At the HSE06 level, Rh on Ti's site in rutile TiO2 (space group P42/mnm) (net spin 1 μB at charge 0 and 0 μB at charge -1) (remark: depends on the cell's size; the host also self-traps holes; such barriers missed their lab check, and real ones can be far lower) shows a classical hole capture barrier at charge -1 from the configuration coordinate diagram of 0.11 eV and a Marcus barrier height for hole trapping at the defect with charge -1 of 0.10 eV.

At the r²SCAN level, a germanium–lithium defect pair (GeGa–LiGa) in wurtzite GaN (space group P6$_{3}$mc, #186) (spin state with total moment 1 μB for defect charge 0 and 0 μB for defect charge -1) (remark: such barriers missed their lab check, and real ones can be far lower) shows a classical electron trapping barrier from configuration-coordinate potential energy curves, defect charge 0 before capture of 0.62 eV.

At the HSE06 level, As on Si's site next to Cl on C's site in 4H-SiC (space group P63mc) (on the hexagonal site of Si and the quasi-cubic site of C, net spin 0 μB at charge +2 and 1 μB at charge +1, in a metastable form at charge +1) (remark: such barriers missed their lab check, and real ones can be far lower) shows a classical hole capture barrier at charge +1 from the configuration coordinate diagram of 1.91 eV and a Marcus barrier height for hole trapping at the defect with charge +1 of 1.69 eV.

At the HSE06 level, interstitial H next to interstitial O in monoclinic HfO2 (space group P21/c) (net spin 1 μB at charge -2 and 0 μB at charge -3, in a metastable form at charge -2) (remark: one charge is never the lowest (negative U); the pair isn't bound at some charges; the host also self-traps holes; from an extrapolated curve; such barriers missed their lab check, and real ones can be far lower) shows a classical hole capture barrier at charge -3 from the configuration coordinate diagram of 0.54 eV.

At the r²SCAN level, a substitutional bismuth impurity at the yttrium site (BiY) in C-type Y$_{2}$O$_{3}$ (Y site, CN = 6 (O), d$_{avg}$ = 2.28 Å, M = 0 μB (q = +2), 1 μB (q = +1)) (remark: one charge is never the lowest (negative U); the host also self-traps holes; such barriers missed their lab check, and real ones can be far lower) shows a classical hole capture barrier at charge +1 from the configuration coordinate diagram of 0.00 eV and a Marcus barrier height for hole trapping at the defect with charge +1 of 0.00 eV.

According to HSE06, a germanium vacancy (VGe) in hexagonal GeO$_{2}$ (overall spin moment 0 μB when the defect charge is 0, 1 μB when it is -1, metastable arrangement when it is 0) (remark: a lower electronic state was found; it has rearranged away from the named sites; one charge is never the lowest (negative U); one vibration describes it poorly; such barriers missed their lab check, and real ones can be far lower) has a classical hole capture barrier at charge -1 from the configuration coordinate diagram of 0.08 eV.

At the HSE06 level, a substitutional nitrogen impurity at the oxygen site (NO) in hafnon (HfSiO$_{4}$) (overall spin moment 1 μB when the defect charge is +2, 0 μB when it is +1, metastable arrangement when it is +2) (remark: one charge is never the lowest (negative U); the same atoms are lower as another defect; the spin is unsure; such barriers missed their lab check, and real ones can be far lower) shows a classical hole capture barrier at charge +1 from the configuration coordinate diagram of 0.03 eV and a Marcus barrier height for hole trapping at the defect with charge +1 of 0.03 eV.

According to HSE06, carbon at an interstitial site (C$_\text{i}$) in baddeleyite (ZrO$_{2}$) (overall spin moment 1 μB when the defect charge is -1, 0 μB when it is -2, metastable arrangement when it is -1) (remark: one charge is never the lowest (negative U); such barriers missed their lab check, and real ones can be far lower) has a classical electron trapping barrier from configuration-coordinate potential energy curves, defect charge -1 before capture of 0.24 eV and an E$_{b}$ (Marcus), electron capture, q = -1 of 0.22 eV.

At the DD-r2SCAN level, Ti on Si's site next to interstitial H in β-Si3N4 (space group P63/m) (net spin 0 μB at charge +1 and 1 μB at charge 0, in a metastable form at charge 0) (remark: such barriers missed their lab check, and real ones can be far lower) shows a classical hole capture barrier at charge 0 from the configuration coordinate diagram of 1.75 eV and a Marcus barrier height for hole trapping at the defect with charge 0 of 1.58 eV.

At the DD-r2SCAN level, Se on O's site in beta-Ga2O3 (space group C2/m) (on the O site with 3 Ga neighbours at a mean 1.91 Å, net spin 1 μB at charge +3 and 0 μB at charge +2) (remark: one charge is never the lowest (negative U); the host also self-traps holes; such barriers missed their lab check, and real ones can be far lower) shows a classical hole capture barrier at charge +2 from the configuration coordinate diagram of 0.02 eV and a Marcus barrier height for hole trapping at the defect with charge +2 of 0.01 eV.

At the HISS level, a fluorine–vacancy defect pair (FO–VIn) in c-In$_{2}$O$_{3}$ (In site, CN = 6 (O), d$_{avg}$ = 2.19 Å, M = 1 μB (q = -1), 0 μB (q = -2)) (remark: one charge is never the lowest (negative U); the host also self-traps holes; from an extrapolated curve; such barriers missed their lab check, and real ones can be far lower) shows a classical hole capture barrier at charge -2 from the configuration coordinate diagram of 0.19 eV.

At the HISS level, a substitutional rhenium impurity at the aluminum site (ReAl) in corundum (Al$_{2}$O$_{3}$) (spin state with total moment 0 μB for defect charge +4 and 1 μB for defect charge +3) (remark: an unsure charge correction; such barriers missed their lab check, and real ones can be far lower) shows a classical hole capture barrier at charge +3 from the configuration coordinate diagram of 0.04 eV and a Marcus barrier height for hole trapping at the defect with charge +3 of 0.04 eV.

At the HISS level, an aluminum–lithium defect pair (AlGa–LiZn) in InGaZnO$_{4}$ (space group P2/m, #10) (no cation disorder, net spin moment per supercell 2 μB in charge state +1 and 1 μB in charge state 0) (remark: the pair isn't bound at some charges; the carrier changes its orbital on the way; from an extrapolated curve; such barriers missed their lab check, and real ones can be far lower) shows a classical electron trapping barrier from configuration-coordinate potential energy curves, defect charge +1 before capture of 0.58 eV and a classical hole capture barrier at charge 0 from the configuration coordinate diagram of 0.05 eV.

At the HISS level, a substitutional fluorine impurity at the oxygen site (FO) in Si$_{2}$N$_{2}$O (space group Cmc2$_{1}$, #36) (spin state with total moment 0 μB for defect charge +1 and 1 μB for defect charge 0) (remark: one charge is never the lowest (negative U); one vibration describes it poorly; such barriers missed their lab check, and real ones can be far lower) shows a classical hole capture barrier at charge 0 from the configuration coordinate diagram of 1.36 eV.

At the DD-r2SCAN level, K on Al's site in wurtzite AlN (space group P63mc) (net spin 1 μB at charge -1 and 0 μB at charge -2) (remark: such barriers missed their lab check, and real ones can be far lower) shows a classical electron trapping barrier from configuration-coordinate potential energy curves, defect charge -1 before capture of 2.25 eV, an E$_{b}$ (Marcus), electron capture, q = -1 of 2.36 eV and a Marcus barrier height for hole trapping at the defect with charge -2 of 0.88 eV.

According to HSE06, a substitutional titanium impurity at the magnesium site (TiMg) in rock-salt MgO (spin state with total moment 0 μB for defect charge +2 and 1 μB for defect charge +1) (remark: the carrier changes its orbital on the way; from an extrapolated curve; such barriers missed their lab check, and real ones can be far lower) has a classical electron trapping barrier from configuration-coordinate potential energy curves, defect charge +2 before capture of 0.93 eV.